| Compound | Space group | System | Method | Remark | Result |
|---|---|---|---|---|---|
| Zr3PO | R3, #146 | R3 atomic arrangement with 62% mixed pairs | DFT-PBEsol | - | D(E) averaged from about 0.4 eV below to about 0.4 eV above EF 0.518 states/eV per atom; relative energy taking the R-3 atomic ordering with 25% unlike-species pairs as zero 38.68 meV per atom |
| ZnCuAgSiS4 | I-4, #82 | - | DFT (LDA) | - | calculated lowest direct bandgap 0.889 eV |
| Sn2CaS3 | P-3m1, #164 | - | DFT-PBEsol | - | median photon energy hν for optical transitions 3.223 eV |
| Zr3HfSe6Te2 | P3m1, #156 | at a pressure of 4.5 GPa | DFT (LDA) | - | D(E) averaged from about 0.4 eV below to about 0.4 eV above EF 0.254 states/eV per atom |
| Al4FeMn3 | P4/mmm, #123 | uniaxially strained by -3% along [001] | DFT-PBEsol | - | average Poisson strain 1.208 % |
| cubic perovskite NiTlF3 | Pm-3m, #221 | (110)-plane biaxial strain: -2% | DFT-HSE06 | doubtful: the result may have an error that comes from the set-up or the analysis | highest spin moment of any atom 1.792 μ_B |
| Cu2AgSbSe4 | I-42m, #121 | - | DFT (LDA) | - | D(E) averaged from about 0.2 eV below to about 0.2 eV above EF 0.232 states/eV per atom |
| CaPdO3 | P63mc | - | DFT-PBEsol | - | mean atomic volume 13.2 A^3/atom |
| AlGaSc2N4 | I-4, #82 | uniaxially strained by -3% along [110] | GW (G0W0 from HSE06) | - | calculated bandgap 4.19 eV |
| GaV2C MAX phase | - | (10-10)-plane biaxial strain: +1.2% | MACE-MPA-0 (machine-learned potential) | - | mean atomic volume 12.1 A^3/atom |
| AgAcTeO6 | P312, #149 | - | DFT-r2SCAN | - | mean atomic volume 15.0 A^3/atom |
| Pb4CdS2Te3 | Cm | - | DFT-PBEsol | - | conduction-band effective mass 0.19 m_0 |
| Zn2SeS | Pmc21, #26 | - | DFT-HSE06 | - | density ρ 4.668 g cm⁻³; mean distance to the closest neighbouring atom 2.380 Å; unit-cell edge length a 3.928 Å; lattice parameter b 6.804 Å; c-axis lattice parameter 6.437 Å; average nearest-neighbor distance at the 4-coordinate Zn site 2.409 Å |
| Sc2Y6CN | P4/mmm, #123 | using the Y6Ga2CN cell parameters | DFT (LDA) | - | D(E) averaged from about 0.2 eV below to about 0.2 eV above EF 1.347 states/eV per atom |
| RhCaAs | P213, #198 | - | DFT-PBEsol | - | E_form -0.82 eV atom⁻¹ |
| Ti2InN | R-3m | - | optB88-vdW | - | D(E) averaged from about 0.2 eV below to about 0.2 eV above EF 0.693 states/eV per atom; average electron speed at the Fermi level 2.484 10⁵ m/s |